Computed values

When aluminum diffusion by exchange with a vacancy in Ag in Fm3̄m, #225 (occupying the Ag lattice site, associated with a missing Ag atom) is calculated with RPBE on r2SCAN geometries (remark: not checked against measurements), the activation energy for migration in three dimensions is 0.47 eV, the maximum saddle-point energy of the dopant-moving jumps, with the lowest dopant–vacancy pair as zero is 0.47 eV and the solute–vacancy binding energy (positive = attractive) is 0.06 eV.
When diffusion of the pair of substitutional As and a vacancy on Si sites along the (011) twin boundary in MnP-type NiSi is calculated with RPBE (remark: not checked against measurements), the diffusion barrier along [100] is 1.29 eV, the diffusion barrier along [011̄] is 1.29 eV, the minimum migration barrier over directions, relative to the bulk value is -0.09 eV and the migration barrier in the easiest direction minus the bulk's, plus the segregation energy is -0.32 eV.